SiF3(a) → SiF2(a) + F(a) on CoSi2(110)-Co/Si was studied in harmonic transition-state theory on optB88-vdW//rev-vdW-DF2 (remark: the same calculation in rev-vdW-DF2 missed its lab check on barriers), where its log10 kf(200 °C) in s⁻¹ equals 7.3, its log10 kf(300 °C) in s⁻¹ equals 8.3, its log10 kf(400 °C) in s⁻¹ equals 8.9 and its log10 of the reverse reaction rate per site in s⁻¹ at unit coverages and 300 °C equals 11.6.
Within harmonic transition-state theory on rev-vdW-DF2, the reaction Ru(Me-amd)2(CO)2* → Ru(Me-amd)2(CO)* + CO* on Ru/Si-terminated CsCl-type RuSi(110) (Me-amd: N,N'-dimethylacetamidinate) (remark: this method missed its lab check on barriers; the barrier may be too low, as DFT didn't follow the whole path) is found to have a log10 kf(200 °C) in s⁻¹ of 12.3, a log10 kf(300 °C) in s⁻¹ of 12.3, a log10 kf(400 °C) in s⁻¹ of 12.4, a log10 of the reverse reaction rate per site in s⁻¹ at unit coverages and 300 °C of -7.7 and a log10 of the probability of reaction per surface impingement from the gas at 300 °C of 0.0.
the reaction Ni(tmeda)Cl* + Al(CH3)3Cl* → Ni(tmeda)(CH3)Cl* + Al(CH3)2Cl* on Al-terminated Ni2Al3(10-11) (tmeda: tetramethylethylenediamine) was studied in harmonic transition-state theory on rev-vdW-DF2 (remark: this method missed its lab check on barriers), where its common logarithm of the rate constant of the forward reaction in s⁻¹ per site, at 200 °C and unit coverages equals 0.7, its common logarithm of the rate constant of the forward reaction in s⁻¹ per site, at 300 °C and unit coverages equals 2.8 and its common logarithm of the rate constant of the forward reaction in s⁻¹ per site, at 400 °C and unit coverages equals 4.2.
splitting of Hf(CH3O)(CH3)* into Hf(CH3)* + CH3O* on the mixed hafnium/nitrogen-terminated HfN(100) surface was studied in harmonic transition-state theory on rev-vdW-DF2 (remark: this method missed its lab check on barriers), where its log10 kf(200 °C) in s⁻¹ equals -5.2, its log10 kf(300 °C) in s⁻¹ equals -2.2, its log10 kf(400 °C) in s⁻¹ equals -0.1 and its log10 of the reverse reaction rate per site in s⁻¹ at unit coverages and 300 °C equals 7.1.
Within harmonic transition-state theory on optB88-vdW//rev-vdW-DF2, the conversion of surface-bound CH3CH2OH to surface-bound CH2CH2OH and one H adatom on Mo(110) with acac preadsorbed at an areal density of 2.3 nm⁻² (1.75 nm² cell, acac: acetylacetonate) (remark: the same calculation in rev-vdW-DF2 missed its lab check on clean surfaces' barriers; the layer has a lower arrangement that the search missed) is found to have a log10 kf(200 °C) in s⁻¹ of 4.3, a log10 kf(300 °C) in s⁻¹ of 5.6, a log10 kf(400 °C) in s⁻¹ of 6.5 and a log10 of the reverse reaction rate per site in s⁻¹ at unit coverages and 300 °C of 5.5.
Si2Cl6* dissociation to 2 SiCl3* on CoSi(100) (mixed Co/Si termination) with a PF3 coverage of 3.4 nm⁻² (lateral cell area: 1.17 nm²) was studied in harmonic transition-state theory on rev-vdW-DF2 (remark: this method missed its lab check on clean surfaces' barriers; the barrier may be far too high, as the path may not begin at the reactant's lowest pose; may be too fast, as any rise to the separated fragments isn't counted; further bonds break past the saddle), where its log10 kf(200 °C) in s⁻¹ equals -7.1, its log10 kf(300 °C) in s⁻¹ equals -3.6, its log10 kf(400 °C) in s⁻¹ equals -1.2 and its log10 of the probability of reaction per impinging gas molecule at 300 °C, provided the layer does not block it equals -13.0.
the reaction Ir(CH2CH)(C2H4)(acac)* → Ir(C2H4)(acac)* + CH2CH* on Ir(100) (acac: acetylacetonate) was studied in harmonic transition-state theory on RPBE//rev-vdW-DF2, where its log10 kf(200 °C) in s⁻¹ equals 5.0, its log10 kf(300 °C) in s⁻¹ equals 6.5, its log10 kf(400 °C) in s⁻¹ equals 7.6 and its log10 of the reverse reaction rate per site in s⁻¹ at unit coverages and 300 °C equals 2.1.
the reaction Ti(cyclo[CCHCHCHCH])(CH3)2(Cp)* → Ti(CH3)2(Cp)* + cyclo[CCHCHCHCH]* on Si-terminated C49-TiSi2(021) (axes a < c < b) was studied in harmonic transition-state theory on RPBE//rev-vdW-DF2 (remark: DFT didn't follow the whole path), where its log10 kf(200 °C) in s⁻¹ equals 0.9, its log10 kf(300 °C) in s⁻¹ equals 3.1, its log10 kf(400 °C) in s⁻¹ equals 4.6 and its log10 of the reverse reaction rate per site in s⁻¹ at unit coverages and 300 °C equals 6.0.
Al(C2H5)3* → Al(C2H5)2* + C2H5* on acac-precovered (2.4 nm⁻²) Al/Ni-terminated NiAl(110) (1.64 nm² cell, acac: acetylacetonate) was studied in harmonic transition-state theory on r²SCAN+rVV10//rev-vdW-DF2 (remark: the same calculation in rev-vdW-DF2 missed its lab check on clean surfaces' barriers; may be too fast, as any rise to the separated fragments isn't counted), where its log10 kf(200 °C) in s⁻¹ equals -0.8, its log10 kf(300 °C) in s⁻¹ equals 1.4, its log10 kf(400 °C) in s⁻¹ equals 2.9 and its log10 of the probability of reaction per impinging gas molecule at 300 °C, provided the layer does not block it equals -8.4.
Within harmonic transition-state theory on rev-vdW-DF2, hydrogen transfer from cyclo[C(CH3)(NCH3)N(CH3)SiH2]* to the Ni/Si-terminated NiSi(010) surface (axes b < a < c), giving cyclo[C(CH3)(NCH3)N(CH3)SiH]* + H* (remark: this method missed its lab check on barriers; a bond is so stretched that an adsorbate may be little more than its pieces; no saddle, as the path falls straight to the products) is found to have a log10 kf(200 °C) in s⁻¹ of 13.0, a log10 kf(300 °C) in s⁻¹ of 13.0 and a log10 kf(400 °C) in s⁻¹ of 13.0.
Within harmonic transition-state theory on r²SCAN+rVV10//rev-vdW-DF2, PtI* → Pt* + I* on Pt(111) (remark: the same calculation in rev-vdW-DF2 missed its lab check on barriers) is found to have a log10 kf(200 °C) in s⁻¹ of 8.5, a log10 kf(300 °C) in s⁻¹ of 9.1, a log10 kf(400 °C) in s⁻¹ of 9.6 and a log10 of the reverse reaction rate per site in s⁻¹ at unit coverages and 300 °C of 9.3.
Within harmonic transition-state theory on optB88-vdW//rev-vdW-DF2, the CH3CH(CH3)OH* → CH3CH(CH2)OH* + H* step on ruthenium(0001) carrying 3.1 preadsorbed N,N'-dimethylacetamidinate (Me-amd) ligands per nm² (1.59 nm² cell, Me-amd: N,N'-dimethylacetamidinate) (remark: the same calculation in rev-vdW-DF2 missed its lab check on clean surfaces' barriers; the barrier may be too high, as the path starts above the reactants' lowest state; may be too fast, as any rise to the separated fragments isn't counted) is found to have a log10 kf(200 °C) in s⁻¹ of -2.1, a log10 kf(300 °C) in s⁻¹ of 0.1, a log10 kf(400 °C) in s⁻¹ of 1.6 and a log10 of the probability of reaction per impinging gas molecule at 300 °C, provided the layer does not block it of -11.5.
the reaction Al(EtCp)Cl* → AlCl* + (EtCp)* on Al/Ir-terminated IrAl(110) was studied in harmonic transition-state theory on optB88-vdW//rev-vdW-DF2 (remark: the same calculation in rev-vdW-DF2 missed its lab check on barriers; an adsorbate's ring lies on the surface, and has nearly left its metal), where its log10 kf(200 °C) in s⁻¹ equals 11.0, its log10 kf(300 °C) in s⁻¹ equals 11.4 and its log10 kf(400 °C) in s⁻¹ equals 11.6.
the dissociation of adsorbed SiH3CH3 into adsorbed SiH2CH3 and H on Br-covered, Si-terminated tetragonal WSi2(112) (6.4 Br nm⁻²) (lateral cell area: 1.24 nm²) was studied in harmonic transition-state theory on rev-vdW-DF2 (remark: this method missed its lab check on clean surfaces' barriers; the surface itself rearranges; the layer has a lower arrangement that the search missed), where its log10 kf(200 °C) in s⁻¹ equals 1.6, its log10 kf(300 °C) in s⁻¹ equals 3.0 and its log10 kf(400 °C) in s⁻¹ equals 4.0.
Si2H6* dissociation to 2 SiH3* on the Si-terminated (112) surface of tetragonal MoSi2 with 5.6 I adatoms per nm² (lateral cell area: 1.24 nm²) was studied in harmonic transition-state theory on optB88-vdW//rev-vdW-DF2 (remark: the same calculation in rev-vdW-DF2 missed its lab check on clean surfaces' barriers; the surface itself rearranges; the barrier may be far too high, as the path may not begin at the reactant's lowest pose; the layer rearranges into a higher form than its reference, and a lower one may exist; the search may have missed a lower arrangement of the layer), where its log10 kf(200 °C) in s⁻¹ equals -9.3, its log10 kf(300 °C) in s⁻¹ equals -5.7, its log10 kf(400 °C) in s⁻¹ equals -3.3 and its log10 of the reverse reaction rate per site in s⁻¹ at unit coverages and 300 °C equals -0.4.
Within harmonic transition-state theory on RPBE//rev-vdW-DF2, CHCHCHCHCCH(ads) → CHCCHCHCCH(ads) + H(ads) on the W(110) surface is found to have a log10 kf(200 °C) in s⁻¹ of 8.2, a log10 kf(300 °C) in s⁻¹ of 9.1, a log10 kf(400 °C) in s⁻¹ of 9.8 and a log10 of the reverse reaction rate per site in s⁻¹ at unit coverages and 300 °C of -2.5.
Within harmonic transition-state theory on rev-vdW-DF2, the reaction RhCl(CO)2* + Al* → Rh(CO)2* + AlCl* on Al/Rh-terminated RhAl(110) precovered with 15.8 Al per nm² (lateral cell area: 1.01 nm²) (remark: this method missed its lab check on clean surfaces' barriers; the surface itself rearranges; a bond is so stretched that an adsorbate may be little more than its pieces; an adsorbed state may be short-lived; it may split as it lands; no saddle, as the path falls straight to the products; may be too fast, as any rise to the separated fragments isn't counted) is found to have a common logarithm of the rate constant of the forward reaction in s⁻¹ per site, at 200 °C and unit coverages of 13.0, a common logarithm of the rate constant of the forward reaction in s⁻¹ per site, at 300 °C and unit coverages of 13.1 and a common logarithm of the rate constant of the forward reaction in s⁻¹ per site, at 400 °C and unit coverages of 13.1.
the reaction Al(C2H5)(Cp)* → Al(C2H5)* + (Cp)* on Al/Sc-terminated Al3Sc(111) was studied in harmonic transition-state theory on RPBE//rev-vdW-DF2, where its log10 kf(200 °C) in s⁻¹ equals 10.7, its log10 kf(300 °C) in s⁻¹ equals 11.0, its log10 kf(400 °C) in s⁻¹ equals 11.2 and its log10 of the reverse reaction rate per site in s⁻¹ at unit coverages and 300 °C equals 2.9.
the reaction Al(C2H5)(acac)* → Al(acac)* + C2H5* on Al/Cu-terminated η2-CuAl(001) (axes b < c < a) (acac: acetylacetonate) was studied in harmonic transition-state theory on rev-vdW-DF2 (remark: this method missed its lab check on barriers; the barrier may be too low, as DFT didn't follow the whole path; a much lower path may exist), where its log10 kf(200 °C) in s⁻¹ equals -3.8, its log10 kf(300 °C) in s⁻¹ equals -0.6, its log10 kf(400 °C) in s⁻¹ equals 1.6 and its log10 of the reverse reaction rate per site in s⁻¹ at unit coverages and 300 °C equals 3.3.
the reaction (Cp)* → cyclo[CCHCHCHCH]* + H* on Cu(111) was studied in harmonic transition-state theory on RPBE//rev-vdW-DF2, where its log10 kf(200 °C) in s⁻¹ equals -5.5, its log10 kf(300 °C) in s⁻¹ equals -2.3, its log10 kf(400 °C) in s⁻¹ equals 0.0 and its log10 of the reverse reaction rate per site in s⁻¹ at unit coverages and 300 °C equals 7.5.
Within harmonic transition-state theory on optB88-vdW//rev-vdW-DF2, CH3CH(CH3)OH(a) → CH3C(CH3)OH(a) + H(a) on Rh(111) precovered with 1.3 hexafluoroacetylacetonato ligands/nm² (1.57 nm² cell, hfac: hexafluoroacetylacetonate) (remark: the same calculation in rev-vdW-DF2 missed its lab check on clean surfaces' barriers; may be too fast, as any rise to the separated fragments isn't counted) is found to have a log10 kf(200 °C) in s⁻¹ of 3.3, a log10 kf(300 °C) in s⁻¹ of 5.1 and a log10 kf(400 °C) in s⁻¹ of 6.3.
the decomposition of HCl* to Cl* and H* on the (011) surface of PtSi indexed with b < a < c, Si-terminated and precovered with 10.1 F per nm² (lateral cell area: 1.58 nm²) was studied in harmonic transition-state theory on rev-vdW-DF2 (remark: this method missed its lab check on clean surfaces' barriers; the surface itself rearranges; the layer rearranges into a lower form than its reference; an adsorbed state may be short-lived; the layer has a lower arrangement that the search missed; the barrier may be far too high, as the path may not begin at the reactant's lowest pose; counts from the reactant's rearranged layer; the top may be too high, as its layer is in a higher form than the reactant's; may include a further rebuilding of the surface; the saddle is mainly another motion than the bond's breaking), where its log10 kf(200 °C) in s⁻¹ equals 5.3, its log10 kf(300 °C) in s⁻¹ equals 6.3 and its log10 kf(400 °C) in s⁻¹ equals 7.0.
CH2CCHCO(a) → CHCCHCO(a) + H(a) on RuAl(110)-Al/Ru was studied in harmonic transition-state theory on optB88-vdW//rev-vdW-DF2 (remark: the same calculation in rev-vdW-DF2 missed its lab check on barriers), where its log10 kf(200 °C) in s⁻¹ equals 12.5, its log10 kf(300 °C) in s⁻¹ equals 12.7, its log10 kf(400 °C) in s⁻¹ equals 12.7 and its log10 of the reverse reaction rate per site in s⁻¹ at unit coverages and 300 °C equals 6.8.
Within harmonic transition-state theory on r²SCAN+rVV10//rev-vdW-DF2, the surface reaction BH2N(C(CH3)(NCH3))(CH3)(ads) → Me-amd(ads) + BH2(ads) on Co(0001) (Me-amd: N,N'-dimethylacetamidinate) (remark: the same calculation in rev-vdW-DF2 missed its lab check on barriers; a lower, chelated state may have been missed) is found to have a log10 kf(200 °C) in s⁻¹ of 3.4, a log10 kf(300 °C) in s⁻¹ of 5.2 and a log10 kf(400 °C) in s⁻¹ of 6.5.
Within harmonic transition-state theory on optB88-vdW//rev-vdW-DF2, the reaction Cu(iPr-amd)* → Cu(CH3CH(CH2)NC(CH3)NCH(CH3)CH3)* + H* on Al-terminated θ-CuAl2(001) precovered with 0.5 iPr-amd per nm² (1.83 nm² cell, iPr-amd: N,N'-diisopropylacetamidinate) (remark: the same calculation in rev-vdW-DF2 missed its lab check on clean surfaces' barriers; the surface itself rearranges; may be too fast, as any rise to the separated fragments isn't counted) is found to have a log10 kf(200 °C) in s⁻¹ of -2.1, a log10 kf(300 °C) in s⁻¹ of 0.3, a log10 kf(400 °C) in s⁻¹ of 2.1 and a log10 of the probability of reaction per impinging gas molecule at 300 °C, provided the layer does not block it of 0.0.